DFT results

reaction RuCl2(CO)3* → RuCl2(CO)2* + CO* on Ru/Si-terminated CsCl-type RuSi(110) precovered with 10.3 H per nm², 0.97 nm² of surface per periodic cell by harmonic transition-state theory on RPBE//rev-vdW-DF2 (remark: may be too fast, as any rise to the separated fragments isn't counted) → log10 k_fwd (s⁻¹) at 200 °C 10.2, log10 k_fwd (s⁻¹) at 300 °C 10.6, log10 k_fwd (s⁻¹) at 400 °C 10.9, base-10 logarithm of the reaction probability per incident gas molecule at 300 °C, if not blocked by the layer -7.8
the reaction HfH(NH2)CpCl2* → HfHCpCl2* + NH2* on Hf/N-terminated HfN(100) by harmonic transition-state theory on optB88-vdW//rev-vdW-DF2 (remark: the same calculation in rev-vdW-DF2 missed its lab check on barriers) → log10 k_fwd (s⁻¹) at 200 °C 4.5, log10 k_fwd (s⁻¹) at 300 °C 5.9, log10 k_fwd (s⁻¹) at 400 °C 6.8, log10 of the reverse rate constant in s⁻¹ at 300 °C, per site at unit coverages 7.7
bond-breaking step MoO2I2* → MoO2I* + I* on hydrogen-precovered molybdenum (321), 10.8 H nm⁻², 1.11 nm² of surface per periodic cell by harmonic transition-state theory on r2SCAN+rVV10//rev-vdW-DF2 (remark: the same calculation in rev-vdW-DF2 missed its lab check on clean surfaces' barriers; the layer rearranges into a higher form than its reference, and a lower one may exist; it may split as it lands; may be too fast, as any rise to the separated fragments isn't counted) → log10 k_fwd (s⁻¹) at 200 °C 11.5, log10 k_fwd (s⁻¹) at 300 °C 11.7, log10 k_fwd (s⁻¹) at 400 °C 11.9
reaction Co(tmeda)(C2H5)Cl* → Co(tmeda)(C2H4)Cl* + H* on Co(0001), tmeda: tetramethylethylenediamine by harmonic transition-state theory on optB88-vdW//rev-vdW-DF2 (remark: the same calculation in rev-vdW-DF2 missed its lab check on barriers; the barrier may be far too high, as the path may not begin at the reactant's lowest pose; further bonds break past the saddle) → log10 k_fwd (s⁻¹) at 200 °C -3.1, log10 k_fwd (s⁻¹) at 300 °C -0.5, log10 k_fwd (s⁻¹) at 400 °C 1.3
reaction Ru(Me-amd)2(CO)2* → Ru(Me-amd)(CO)2* + Me-amd* on Ru(10-15) precovered with 1.8 Me-amd per nm², 1.69 nm² cell, Me-amd: N,N'-dimethylacetamidinate by harmonic transition-state theory on rev-vdW-DF2 (remark: this method missed its lab check on clean surfaces' barriers; the barrier may be far too high, as the path may not begin at the reactant's lowest pose; may be too fast, as any rise to the separated fragments isn't counted) → log10 k_fwd (s⁻¹) at 200 °C 10.2, log10 k_fwd (s⁻¹) at 300 °C 10.9, log10 k_fwd (s⁻¹) at 400 °C 11.4, base-10 logarithm of the reaction probability per incident gas molecule at 300 °C, if not blocked by the layer 0.0
MoOBr(ads) → MoO(ads) + Br(ads) on tetragonal MoSi2(110) (Mo/Si termination) by harmonic transition-state theory on r2SCAN+rVV10//rev-vdW-DF2 (remark: the same calculation in rev-vdW-DF2 missed its lab check on barriers) → log10 k_fwd (s⁻¹) at 200 °C -7.4, log10 k_fwd (s⁻¹) at 300 °C -3.9, log10 k_fwd (s⁻¹) at 400 °C -1.5, log10 of the reverse rate constant in s⁻¹ at 300 °C, per site at unit coverages 7.7
formation of Ir(CO)3* and CH2CHCH2* from Ir(CH2CHCH2)(CO)3* on iridium (111) precovered with NH at an areal density of 5.6 × 10¹⁴ cm⁻², 1.61 nm² of surface per periodic cell by harmonic transition-state theory on rev-vdW-DF2 (remark: this method missed its lab check on clean surfaces' barriers; a bond is so stretched that an adsorbate may be little more than its pieces; a ligand is bound by another atom than usual; the layer rearranges into a higher form than its reference, and a lower one may exist; an adsorbed state may be short-lived; the layer has a lower arrangement that the search missed; the barrier may be far too high, as the path may not begin at the reactant's lowest pose; the search may have missed a lower arrangement of the layer; the barrier may be far too high, as the top wasn't joined to the reactant; no saddle, as the path falls straight to the products; may be too fast, as any rise to the separated fragments isn't counted) → log10 k_fwd (s⁻¹) at 200 °C 3.2, log10 k_fwd (s⁻¹) at 300 °C 4.8, log10 k_fwd (s⁻¹) at 400 °C 6.0
the reaction WO(C6H6)* → WO* + C6H6* on W(110) by harmonic transition-state theory on rev-vdW-DF2 (remark: this method missed its lab check on barriers; an adsorbate's ring lies on the surface, and has nearly left its metal) → log10 k_fwd (s⁻¹) at 200 °C 3.5, log10 k_fwd (s⁻¹) at 300 °C 5.3, log10 k_fwd (s⁻¹) at 400 °C 6.5
the reaction AlF2I* → AlF2* + I* on Al-terminated NiAl(100) by harmonic transition-state theory on rev-vdW-DF2 (remark: this method missed its lab check on barriers) → log10 k_fwd (s⁻¹) at 200 °C 11.3, log10 k_fwd (s⁻¹) at 300 °C 11.6, log10 k_fwd (s⁻¹) at 400 °C 11.8, log10 of the reverse rate constant in s⁻¹ at 300 °C, per site at unit coverages 10.3, log10 of the reactive sticking coefficient at 300 °C 0.0
the reaction Si(CH3)2(CHCH2)* → Si(CH3)2* + CH2CH* on Al/Cu-terminated θ-CuAl2(101) by harmonic transition-state theory on optB88-vdW//rev-vdW-DF2 (remark: the same calculation in rev-vdW-DF2 missed its lab check on barriers) → log10 k_fwd (s⁻¹) at 200 °C 8.0, log10 k_fwd (s⁻¹) at 300 °C 9.0, log10 k_fwd (s⁻¹) at 400 °C 9.7, log10 of the reverse rate constant in s⁻¹ at 300 °C, per site at unit coverages 9.4
reaction Al(C2H5)(Cp)* → Al(C2H5)* + (Cp)* on Al/Rh-terminated RhAl(110) by harmonic transition-state theory on RPBE//rev-vdW-DF2 (remark: an adsorbate's ring lies on the surface, and has nearly left its metal) → log10 k_fwd (s⁻¹) at 200 °C 11.4, log10 k_fwd (s⁻¹) at 300 °C 11.8, log10 k_fwd (s⁻¹) at 400 °C 12.1
RhO(CH2CHCHCH2)(ads) → RhO(ads) + CH2CHCHCH2(ads) on Rh(100) by harmonic transition-state theory on optB88-vdW//rev-vdW-DF2 (remark: the same calculation in rev-vdW-DF2 missed its lab check on barriers) → log10 k_fwd (s⁻¹) at 200 °C 8.6, log10 k_fwd (s⁻¹) at 300 °C 9.3, log10 k_fwd (s⁻¹) at 400 °C 9.8, log10 of the reverse rate constant in s⁻¹ at 300 °C, per site at unit coverages 8.8
reaction Co(iPr-amd)2* → Co(iPr-amd)* + iPr-amd* on Si-terminated CoSi2(111) precovered with 4.0 CH3 per nm², 1.49 nm² cell, iPr-amd: N,N'-diisopropylacetamidinate by harmonic transition-state theory on optB88-vdW//rev-vdW-DF2 (remark: the same calculation in rev-vdW-DF2 missed its lab check on clean surfaces' barriers; the surface itself rearranges; the program warned about an electronic state; a lower path may have been missed; DFT didn't follow the whole path; may be too fast, as any rise to the separated fragments isn't counted) → log10 k_fwd (s⁻¹) at 200 °C -11.4, log10 k_fwd (s⁻¹) at 300 °C -8.0, log10 k_fwd (s⁻¹) at 400 °C -5.5, base-10 logarithm of the reaction probability per incident gas molecule at 300 °C, if not blocked by the layer -12.7
reaction AlH(iPr-amd)* → Al(iPr-amd)* + H* on Al/Cu-terminated η2-CuAl(001) (axes b < c < a), iPr-amd: N,N'-diisopropylacetamidinate by harmonic transition-state theory on r2SCAN+rVV10//rev-vdW-DF2 (remark: the same calculation in rev-vdW-DF2 missed its lab check on barriers; the barrier may be far too high, as the path may not begin at the reactant's lowest pose) → log10 k_fwd (s⁻¹) at 200 °C 4.0, log10 k_fwd (s⁻¹) at 300 °C 6.1, log10 k_fwd (s⁻¹) at 400 °C 7.6, log10 of the reverse rate constant in s⁻¹ at 300 °C, per site at unit coverages 11.5
MoP(PF3)* decomposition to Mo(PF3)* + P* over Mo/N-terminated β-Mo2N(001) by harmonic transition-state theory on RPBE//rev-vdW-DF2 (remark: the saddle has no imaginary mode on a rigid slab; the barrier may be too low, as DFT didn't follow the whole path) → log10 k_fwd (s⁻¹) at 200 °C 5.5, log10 k_fwd (s⁻¹) at 300 °C 6.8, log10 k_fwd (s⁻¹) at 400 °C 7.7, log10 of the reverse rate constant in s⁻¹ at 300 °C, per site at unit coverages 6.4
CH2NH* → CH2* + NH* step on Al-terminated D0₂₃ ZrAl3(110) by harmonic transition-state theory on RPBE//rev-vdW-DF2 → log10 k_fwd (s⁻¹) at 200 °C 3.0, log10 k_fwd (s⁻¹) at 300 °C 4.9, log10 k_fwd (s⁻¹) at 400 °C 6.2, log10 of the reverse rate constant in s⁻¹ at 300 °C, per site at unit coverages -7.5, log10 of the reactive sticking coefficient at 300 °C -3.9
Si2Cl6* → SiCl2SiCl3* + Cl* on a CoSi(100) slab (Co/Si-terminated) with a preadsorbed EtCp coverage of 1.9 nm⁻², 1.56 nm² of surface per periodic cell by harmonic transition-state theory on r2SCAN+rVV10//rev-vdW-DF2 (remark: the same calculation in rev-vdW-DF2 missed its lab check on clean surfaces' barriers; the slab's lower magnetic state isn't used; may be too fast, as any rise to the separated fragments isn't counted) → log10 k_fwd (s⁻¹) at 200 °C 11.2, log10 k_fwd (s⁻¹) at 300 °C 11.5, log10 k_fwd (s⁻¹) at 400 °C 11.7, base-10 logarithm of the reaction probability per incident gas molecule at 300 °C, if not blocked by the layer 0.0
the reaction MoCl4* → MoCl3* + Cl* on Si-terminated Mo3Si(110) precovered with 14.8 H per nm², 1.35 nm² cell by harmonic transition-state theory on r2SCAN+rVV10//rev-vdW-DF2 (remark: the same calculation in rev-vdW-DF2 missed its lab check on clean surfaces' barriers; an adsorbed state may be short-lived; the saddle has no imaginary mode on a rigid slab; the layer rearranges into a higher form than its reference, and a lower one may exist; may be too fast, as any rise to the separated fragments isn't counted) → log10 k_fwd (s⁻¹) at 200 °C 6.5, log10 k_fwd (s⁻¹) at 300 °C 7.6, log10 k_fwd (s⁻¹) at 400 °C 8.3
ethylcyclopentadienyl elimination from surface-bound Al(CH3CH(CH2)CH3)2(EtCp) to Al(CH3CH(CH2)CH3)2* + EtCp* on the Al/Ru-terminated (110) surface of RuAl by harmonic transition-state theory on RPBE//rev-vdW-DF2 (remark: an adsorbate's ring lies on the surface, and has nearly left its metal) → log10 k_fwd (s⁻¹) at 200 °C 12.7, log10 k_fwd (s⁻¹) at 300 °C 12.9, log10 k_fwd (s⁻¹) at 400 °C 13.1
dissociation of adsorbed TiI4 into adsorbed TiI3 and I on the H-covered, Al-terminated Al3Ti(110) surface (17.1 H nm⁻²), 1.4 nm² of surface per periodic cell by harmonic transition-state theory on optB88-vdW//rev-vdW-DF2 (remark: the same calculation in rev-vdW-DF2 missed its lab check on clean surfaces' barriers; the surface itself rearranges; the layer rearranges into a higher form than its reference, and a lower one may exist; an adsorbed state may be short-lived; it may split as it lands; the search may have missed a lower arrangement of the layer; may be too fast, as any rise to the separated fragments isn't counted) → log10 k_fwd (s⁻¹) at 200 °C 10.9, log10 k_fwd (s⁻¹) at 300 °C 11.2, log10 k_fwd (s⁻¹) at 400 °C 11.4
the reaction SiCl4* → SiCl3* + Cl* on Ni-terminated δ-Ni2Si(100) (axes b < a < c) precovered with 2.9 PF3 per nm², 1.05 nm² cell by harmonic transition-state theory on optB88-vdW//rev-vdW-DF2 (remark: the same calculation in rev-vdW-DF2 missed its lab check on clean surfaces' barriers; the layer rearranges into a higher form than its reference, and a lower one may exist; the saddle is mainly another motion than the bond's breaking) → log10 k_fwd (s⁻¹) at 200 °C 6.4, log10 k_fwd (s⁻¹) at 300 °C 7.4, log10 k_fwd (s⁻¹) at 400 °C 8.1, log10 of the reverse rate constant in s⁻¹ at 300 °C, per site at unit coverages -1.9
decomposition of adsorbed SiIOCH3 to adsorbed SiOCH3 and adsorbed I on silicon-terminated HfSi(210) (indexed with b < c < a) by harmonic transition-state theory on RPBE//rev-vdW-DF2 → log10 k_fwd (s⁻¹) at 200 °C 11.9, log10 k_fwd (s⁻¹) at 300 °C 12.0, log10 k_fwd (s⁻¹) at 400 °C 12.1, log10 of the reverse rate constant in s⁻¹ at 300 °C, per site at unit coverages 10.8
Langmuir–Hinshelwood step Ta(CH3)3Cl2* + Si* → Ta(CH3)3Cl* + SiCl* on Si-precovered (11.8 Si per nm²), Si-terminated TaSi2(10-12), 1.53 nm² of surface per periodic cell by harmonic transition-state theory on rev-vdW-DF2 (remark: this method missed its lab check on clean surfaces' barriers; the surface itself rearranges; the saddle has no imaginary mode on a rigid slab; the barrier may be too low, as DFT didn't follow the whole path; DFT didn't follow the whole path; may be too fast, as any rise to the separated fragments isn't counted) → 200 °C forward rate constant per site at unit coverages, log10(k/s⁻¹) 0.8, 300 °C forward rate constant per site at unit coverages, log10(k/s⁻¹) 2.7, 400 °C forward rate constant per site at unit coverages, log10(k/s⁻¹) 4.1
SiBr2CH3* → SiBrCH3* + Br* on Si-terminated ZrSi2(021) (c < a < b) by harmonic transition-state theory on r2SCAN+rVV10//rev-vdW-DF2 (remark: the same calculation in rev-vdW-DF2 missed its lab check on barriers; the saddle has no imaginary mode on a rigid slab; further bonds break past the saddle) → log10 k_fwd (s⁻¹) at 200 °C 8.2, log10 k_fwd (s⁻¹) at 300 °C 9.0, log10 k_fwd (s⁻¹) at 400 °C 9.6, log10 of the reverse rate constant in s⁻¹ at 300 °C, per site at unit coverages 2.2
reaction Al(N(CH3)2)2(acac)* → Al(N(CH3)2)2* + acac* on Al-terminated Ni2Al3(10-11), acac: acetylacetonate by harmonic transition-state theory on optB88-vdW//rev-vdW-DF2 (remark: the same calculation in rev-vdW-DF2 missed its lab check on barriers; the saddle has no imaginary mode on a rigid slab) → log10 k_fwd (s⁻¹) at 200 °C 3.4, log10 k_fwd (s⁻¹) at 300 °C 5.1, log10 k_fwd (s⁻¹) at 400 °C 6.4, log10 of the reverse rate constant in s⁻¹ at 300 °C, per site at unit coverages 6.8, log10 of the reactive sticking coefficient at 300 °C 0.0